First-principles data

Q: What does HISS give for an interstitial N2 in amorphous InGaZnO_x (In:Ga:Zn = 5:1:6) (at a site beside a void where it rests at charge 0 as an N2 molecule, with N bonded to Zn at 2.13 Å, and N bonded to In at 2.56 Å, Fermi level at the conduction band minimum, against N2 gas) (remark: a learned potential made the glass; not checked against measurements; without dispersion; one site in one model)?
A: The formation energy (charge 0) is 1.29 eV.

Q: What does r²SCAN give for a Zn atom (neighbours O at 1.88, 1.91 and 1.94 Å; H at 1.73 Å; nearest metal Ga at 2.85 Å; 1.73 Å from the defect) at interstitial H (charge 0; as H on metal; nearest metals Zn at 1.7 Å, Zn at 2.0 Å, Ga at 2.6 Å, Ga at 3.3 Å and In at 3.3 Å) in amorphous In-Ga-Zn oxide (In:Ga:Zn = 1:1:2) (remark: a learned potential made the glass; the structure isn't a minimum in HSE06; the isotropic part lacks core polarization; this form is never the stable one in HSE06)?
A: The isotropic ⁶⁷Zn hyperfine coupling is -48.2 MHz, the principal ⁶⁷Zn hyperfine value (smallest in size) is -31.7 MHz, the principal ⁶⁷Zn hyperfine value (middle in size) is -50.9 MHz and the principal ⁶⁷Zn hyperfine value (largest in size) is -62.2 MHz.

Q: What does detailed balance with unit sticking on r2SCAN+rVV10//rev-vdW-DF2 give for Si3H8 adsorbed on Si-terminated C49-TiSi2(021) (axes a < c < b) (remark: the same calculation in rev-vdW-DF2 missed its lab check on binding energies; an adsorbate has partly split)?
A: The log10 of the desorption rate constant in s⁻¹ (200 °C) is 6.7, the log10 of the desorption rate constant in s⁻¹ (300 °C) is 8.7 and the log10 of the desorption rate constant in s⁻¹ (400 °C) is 10.1.

Task: estimate the LAK on r2SCAN geometries result for an In atom (bonded to 6 O at 2.08 to 2.37 Å) in a-InZnO (In:Zn = 1:2) (defect-free, quenched sample 2) (remark: such values missed their lab check, which had only other elements; a learned potential made the glass).
Answer: quadrupole coupling C_Q of ¹¹⁵In 254 MHz